HSE06 gives interstitial H in amorphous In-Zn oxide (In:Zn = 1:1) (mean over samples, Fermi level at the conduction band minimum, against ½H2) (remark: a learned potential made the glass; not checked against measurements) a formation energy at the most stable site in charge state +1 of -1.38 eV and a most-stable-site formation energy (charge -1, only hydridic H counted at -1) of 0.86 eV.